Calculations on Cu3Pb in #166 with PET-OMat-S (machine-learned potential) (remark: without LO-TO splitting) yield a highest zone-center phonon frequency of 243 cm-1.
With PET-OMat-S (machine-learned potential), we obtain for V4CrNi3 in #123 (remark: without LO-TO splitting) a highest zone-center phonon frequency of 299 cm-1.
Calculations on Co2NiSn in #123 (at the lattice parameters of Co2NiGa) with HSEsol (remark: without LO-TO splitting) yield a highest zone-center phonon frequency of 325 cm-1.
Calculations on PuCo2 in #227 with PBEsol (remark: doubtful; without LO-TO splitting) yield a highest zone-center phonon frequency of 288 cm-1.
Calculations on MgHgS2 in #156 with PET-MAD-S 1.6 (machine-learned potential) (remark: without LO-TO splitting) yield a highest zone-center phonon frequency of 326 cm-1.
With WC, we obtain for CdScPdNi in #216 (remark: without LO-TO splitting) a highest zone-center phonon frequency of 233 cm-1.
Calculations on Ni2Au3CuSn6 in P-31m with MACE-MPA-0 (machine-learned potential) (remark: without LO-TO splitting) yield a highest zone-center phonon frequency of 203 cm-1.
Calculations on YO3 in #63 with MACE-MPA-0 (machine-learned potential) (remark: without LO-TO splitting) yield a highest zone-center phonon frequency of 1062 cm-1.